DFT results

With r2SCAN + Landauer transport, we obtain for the Σ43 (335)[1-10] symmetric tilt grain boundary in fcc Ir (remark: this method missed its lab check) an area-specific resistance of 0.598 fΩ m², a 1 − T̄ (T̄ = mean electron transmission probability) of 54.0 % and a Landauer G/A of 0.9032 ×10¹⁵ S/m².
With LAK + Landauer transport, we obtain for the bcc Mo(110) / Mo-terminated W5Si3-type Mo5Si3(110) junction (layers listed bottom to top, 18:4 commensurate supercell, up to 1.8% strain, close-packed directions misaligned by 7° between successive crystals) (remark: the same calculation in r2SCAN missed its lab check on sharp joins of pure metals; an idealized interface) an area-specific resistance of 2.78 fΩ m², a ⟨R⟩ for electrons impinging from the bottom Mo lead of 78.4 %, a mean R for electrons entering the interface from the upper Mo5Si3 of 50.7 % and a Landauer G/A of 0.2324 ×10¹⁵ S/m².
Calculations on the interface between fcc Cu(111) and hcp Ru(0001) (layers listed bottom to top, 16:13 commensurate supercell, up to 1.9% strain, close-packed directions misaligned by 14° between successive crystals) with PBEsol + Landauer transport (remark: the same calculation in r2SCAN missed its lab check; an idealized interface) yield an area-specific resistance of 1.10 fΩ m², a ⟨R⟩ for electrons impinging from the bottom Cu lead of 51.7 %, a mean electron reflection probability for incidence from the upper Ru of 67.4 % and a Landauer G/A of 0.5394 ×10¹⁵ S/m².
Calculations on the CsCl-type NiAl(110) / Al-terminated θ-CuAl2(110) junction (listed from the bottom up, matched at 7:4 surface cells, strained by up to 2.6%, close-packed rows parallel) with r2SCAN + Landauer transport (remark: this method missed its lab check on sharp joins of pure metals; an idealized interface; may not be converged; a lower structure may exist) yield an area-specific resistance of 0.949 fΩ m², a mean electron reflection probability 1 − ⟨T⟩, incident from the bottom NiAl lead of 51.5 %, a mean R for electrons entering the interface from the upper CuAl2 of 42.9 % and a Landauer G/A of 0.4975 ×10¹⁵ S/m².
Calculations on the Σ27 (115)[1-10] symmetric tilt grain boundary in L12 Al3Sc with PBEsol + Landauer transport (remark: the same calculation in r2SCAN missed its lab check on pure metals' clean boundaries) yield an area-specific resistance of 1.22 fΩ m², a 1 − T̄ (T̄ = mean electron transmission probability) of 41.5 % and a Landauer G/A of 0.3393 ×10¹⁵ S/m².
With r2SCAN + Landauer transport, we obtain for the rock-salt ZrN(001) / fcc Cu(111) junction (listed from the bottom up, matched at 8:15 surface cells, strained by up to 1.3%, close-packed rows parallel) (remark: this method missed its lab check on sharp joins of pure metals; an idealized interface) an area-specific resistance of 1.94 fΩ m², a mean electron reflection probability 1 − ⟨T⟩, incident from the bottom ZrN lead of 66.7 %, a mean electron reflection probability for incidence from the upper Cu of 68.9 % and a Landauer G/A of 0.3486 ×10¹⁵ S/m².
With r2SCAN + Landauer transport, we obtain for the Σ5 (210)[001] symmetric tilt grain boundary in C11b MoSi2 (remark: this method missed its lab check on pure metals' clean boundaries; sensitive to the cell, as the crystal has few channels) an area-specific resistance of 7.11 fΩ m², a 1 − T̄ (T̄ = mean electron transmission probability) of 44.5 % and a Landauer G/A of 0.06254 ×10¹⁵ S/m².
Calculations on the Σ19 (331)[1-10] symmetric tilt grain boundary in fcc Rh with r2SCAN + Landauer transport (remark: this method missed its lab check) yield an area-specific resistance of 0.447 fΩ m², a 1 − T̄ (T̄ = mean electron transmission probability) of 50.6 % and a Landauer G/A of 1.130 ×10¹⁵ S/m².